First-principles data

Q: What does r2SCAN+U+rVV10 give for rhombohedral BaMoCl$_6$ in R-3?
A: The ⟨q$_{Bader}$⟩(Ba) is 1.67 e, the ⟨q$_{Bader}$⟩(Mo) is 2.02 e and the ⟨q$_{Bader}$⟩(Cl) is -0.61 e.

Q: What does r2SCAN+U give for monoclinic RbNa$_2$Fe$_3$(P$_2$O$_7$)$_2$Cl in C2/c?
A: The ⟨q$_{Bader}$⟩(Rb) is 0.90 e, the ⟨q$_{Bader}$⟩(Na) is 0.90 e, the ⟨q$_{Bader}$⟩(Fe) is 1.53 e, the ⟨q$_{Bader}$⟩(P) is 3.87 e, the ⟨q$_{Bader}$⟩(O) is -1.57 e and the ⟨q$_{Bader}$⟩(Cl) is -0.75 e.

Q: What does r2SCAN+rVV10 give for cubic thulium antimonide (TmSb) in Fm-3m?
A: The ⟨q$_{Bader}$⟩(Tm) is 1.67 e and the ⟨q$_{Bader}$⟩(Sb) is -1.67 e.

Task: estimate the r2SCAN+rVV10 result for C16H6O8Zn2 in C2/c.
Answer: ⟨q$_{Bader}$⟩(Zn) 1.40 e, ⟨q$_{Bader}$⟩(H) 0.08 e, ⟨q$_{Bader}$⟩(C) 0.42 e and ⟨q$_{Bader}$⟩(O) -1.26 e

Q: What does r2SCAN meta-GGA give for rhombohedral PaIO$_6$ in R-3?
A: The ⟨q$_{Bader}$⟩(Pa) is 3.13 e, the ⟨q$_{Bader}$⟩(I) is 3.79 e and the ⟨q$_{Bader}$⟩(O) is -1.15 e.

Task: estimate the r2SCAN+rVV10 result for Y4Te5Se in C2/m.
Answer: ⟨q$_{Bader}$⟩(Y) 1.86 e, ⟨q$_{Bader}$⟩(Te) -1.20 e and ⟨q$_{Bader}$⟩(Se) -1.46 e

Q: What does r2SCAN meta-GGA give for monoclinic Mg$_3$Au$_4$Ga$_2$ in C2/m?
A: The ⟨q$_{Bader}$⟩(Mg) is 1.63 e, the ⟨q$_{Bader}$⟩(Au) is -1.33 e and the ⟨q$_{Bader}$⟩(Ga) is 0.22 e.

Q: What does r2SCAN meta-GGA give for monoclinic Y$_4$Al$_5$Si$_2$ in P2/m?
A: The ⟨q$_{Bader}$⟩(Y) is 1.51 e, the ⟨q$_{Bader}$⟩(Al) is -0.43 e and the ⟨q$_{Bader}$⟩(Si) is -1.94 e.

Q: What does r2SCAN meta-GGA give for hexagonal HfCuIn in P6$_3$mc?
A: The ⟨q$_{Bader}$⟩(Hf) is 1.43 e, the ⟨q$_{Bader}$⟩(Cu) is -0.83 e and the ⟨q$_{Bader}$⟩(In) is -0.60 e.

Task: estimate the r2SCAN meta-GGA result for orthorhombic Y$_3$Rh$_2$Al$_9$ in Immm.
Answer: ⟨q$_{Bader}$⟩(Y) 1.55 e, ⟨q$_{Bader}$⟩(Rh) -2.76 e and ⟨q$_{Bader}$⟩(Al) 0.10 e

Q: What does r2SCAN meta-GGA give for tetragonal Sr$_2$MgAg$_4$Ge$_3$ in P-4m2?
A: The ⟨q$_{Bader}$⟩(Sr) is 1.41 e, the ⟨q$_{Bader}$⟩(Mg) is 1.46 e, the ⟨q$_{Bader}$⟩(Ag) is -0.66 e and the ⟨q$_{Bader}$⟩(Ge) is -0.55 e.

Task: estimate the r2SCAN meta-GGA result for SrCa2PdN in P4/mmm.
Answer: ⟨q$_{Bader}$⟩(Sr) 1.31 e, ⟨q$_{Bader}$⟩(Ca) 1.34 e, ⟨q$_{Bader}$⟩(Pd) -1.94 e and ⟨q$_{Bader}$⟩(N) -2.05 e

Task: estimate the r2SCAN+U result for cubic BaPu$_2$O$_4$ in Fd-3m.
Answer: ⟨q$_{Bader}$⟩(Ba) 1.54 e, ⟨q$_{Bader}$⟩(Pu) 2.03 e and ⟨q$_{Bader}$⟩(O) -1.40 e

Task: estimate the r2SCAN meta-GGA result for orthorhombic La$_7$Pt$_2$Te$_2$ in Imm2.
Answer: ⟨q$_{Bader}$⟩(La) 1.07 e, ⟨q$_{Bader}$⟩(Pt) -2.28 e and ⟨q$_{Bader}$⟩(Te) -1.46 e

Q: What does r2SCAN meta-GGA give for tetragonal Ta$_3$Nb$_4$Rh in P4/mmm?
A: The ⟨q$_{Bader}$⟩(Ta) is -0.05 e, the ⟨q$_{Bader}$⟩(Nb) is 0.35 e and the ⟨q$_{Bader}$⟩(Rh) is -1.25 e.

Q: What does r2SCAN meta-GGA give for monoclinic LaRuIn in C2/m?
A: The ⟨q$_{Bader}$⟩(La) is 1.30 e, the ⟨q$_{Bader}$⟩(Ru) is -1.10 e and the ⟨q$_{Bader}$⟩(In) is -0.20 e.

Q: What does r2SCAN meta-GGA give for orthorhombic LaY$_2$Pd$_2$AgIn$_3$ in Amm2?
A: The ⟨q$_{Bader}$⟩(La) is 1.41 e, the ⟨q$_{Bader}$⟩(Y) is 1.68 e, the ⟨q$_{Bader}$⟩(Pd) is -1.44 e, the ⟨q$_{Bader}$⟩(Ag) is -0.85 e and the ⟨q$_{Bader}$⟩(In) is -0.35 e.

Task: estimate the r2SCAN+rVV10 result for monoclinic Cs$_2$Na$_2$PuS$_4$ in C2/m.
Answer: ⟨q$_{Bader}$⟩(Cs) 0.79 e, ⟨q$_{Bader}$⟩(Na) 0.81 e, ⟨q$_{Bader}$⟩(Pu) 1.98 e and ⟨q$_{Bader}$⟩(S) -1.30 e

Task: estimate the r2SCAN meta-GGA result for monoclinic Fe$_2$Ni$_3$Ir in P2$_1$/m.
Answer: ⟨q$_{Bader}$⟩(Fe) 0.57 e, ⟨q$_{Bader}$⟩(Ni) -0.08 e and ⟨q$_{Bader}$⟩(Ir) -0.88 e

Task: estimate the r2SCAN+rVV10 result for monoclinic NiCrSe$_4$ in P2/m.
Answer: ⟨q$_{Bader}$⟩(Ni) 0.49 e, ⟨q$_{Bader}$⟩(Cr) 1.20 e and ⟨q$_{Bader}$⟩(Se) -0.42 e

Task: estimate the r2SCAN meta-GGA result for orthorhombic TiPtCu in Cmcm.
Answer: ⟨q$_{Bader}$⟩(Ti) 1.54 e, ⟨q$_{Bader}$⟩(Pt) -1.35 e and ⟨q$_{Bader}$⟩(Cu) -0.19 e

Q: What does r2SCAN meta-GGA give for orthorhombic ScAg$_7$Zn$_5$ in Imm2?
A: The ⟨q$_{Bader}$⟩(Sc) is 1.62 e, the ⟨q$_{Bader}$⟩(Ag) is -0.32 e and the ⟨q$_{Bader}$⟩(Zn) is 0.12 e.

Q: What does r2SCAN meta-GGA give for tetragonal Ag$_4$HfF$_{10}$ in I4/m?
A: The ⟨q$_{Bader}$⟩(Ag) is 1.09 e, the ⟨q$_{Bader}$⟩(Hf) is 2.94 e and the ⟨q$_{Bader}$⟩(F) is -0.73 e.

Task: estimate the r2SCAN+rVV10 result for monoclinic Rb$_2$NbI$_6$ in C2/m.
Answer: ⟨q$_{Bader}$⟩(Rb) 0.85 e, ⟨q$_{Bader}$⟩(Nb) 1.67 e and ⟨q$_{Bader}$⟩(I) -0.56 e

Task: estimate the r2SCAN meta-GGA result for tetragonal Co$_3$FeN$_4$ in I-42m.
Answer: ⟨q$_{Bader}$⟩(Co) 1.08 e, ⟨q$_{Bader}$⟩(Fe) 1.26 e and ⟨q$_{Bader}$⟩(N) -1.13 e

Task: estimate the r2SCAN meta-GGA result for cubic ScFeZn$_4$ in F-43m.
Answer: ⟨q$_{Bader}$⟩(Sc) 1.51 e, ⟨q$_{Bader}$⟩(Fe) -0.06 e and ⟨q$_{Bader}$⟩(Zn) -0.36 e

Task: estimate the r2SCAN+U result for Mn3OF5 in P1.
Answer: ⟨q$_{Bader}$⟩(Mn) 1.75 e, ⟨q$_{Bader}$⟩(O) -1.18 e and ⟨q$_{Bader}$⟩(F) -0.81 e

Task: estimate the r2SCAN+U result for orthorhombic K$_2$PuBr$_5$ in Pnma.
Answer: ⟨q$_{Bader}$⟩(K) 0.86 e, ⟨q$_{Bader}$⟩(Pu) 1.97 e and ⟨q$_{Bader}$⟩(Br) -0.74 e

Q: What does r2SCAN+rVV10 give for monoclinic C$_8$H$_{18}$N$_4$O$_5$ in C2?
A: The ⟨q$_{Bader}$⟩(C) is 0.55 e, the ⟨q$_{Bader}$⟩(H) is 0.26 e, the ⟨q$_{Bader}$⟩(O) is -1.07 e and the ⟨q$_{Bader}$⟩(N) is -0.96 e.

Q: What does r2SCAN meta-GGA give for orthorhombic CaCuScS$_3$ in Pnma?
A: The ⟨q$_{Bader}$⟩(Ca) is 1.54 e, the ⟨q$_{Bader}$⟩(Cu) is 0.41 e, the ⟨q$_{Bader}$⟩(Sc) is 1.85 e and the ⟨q$_{Bader}$⟩(S) is -1.27 e.

Task: estimate the r2SCAN+rVV10 result for monoclinic PdSnS$_4$ in P2/m.
Answer: ⟨q$_{Bader}$⟩(Pd) 0.60 e, ⟨q$_{Bader}$⟩(Sn) 1.67 e and ⟨q$_{Bader}$⟩(S) -0.57 e

Q: What does r2SCAN+rVV10 give for monoclinic Rb$_2$YPaSe$_4$ in P2/m?
A: The ⟨q$_{Bader}$⟩(Rb) is 0.78 e, the ⟨q$_{Bader}$⟩(Y) is 1.94 e, the ⟨q$_{Bader}$⟩(Pa) is 1.92 e and the ⟨q$_{Bader}$⟩(Se) is -1.35 e.